DFT results

In2AlBSb4 (#1), neutral indium vacancy (V_In) (site 1 of 2), relative to the pure elements, supercell of 32 atoms by SevenNet-l3i5 (machine-learned potential) -> formation energy E_f 0.5 eV
CdZn3Te4 (P1), Hg substituting for Cd, 1 in 4 by DFT (LDA) (remark: doubtful: it includes the strain energy of another functional's geometry) -> substitution energy E_sub 0.4 eV
RuNiCu4Al6 (#99), neutral aluminum vacancy (V_Al) (site 6 of 6), relative to the pure elements, supercell of 48 atoms by r²SCAN+SOC (remark: doubtful: it includes the strain energy of another functional's geometry) -> formation energy E_f 3.6 eV
HfPtNi4 (F-43m), Co substituting for Pt, 1 in 4 by DFT (r2SCAN) -> lattice parameter a 6.692 angstrom, doped-site bond distance d_avg, averaged over the 16 nearest neighbours 2.786 angstrom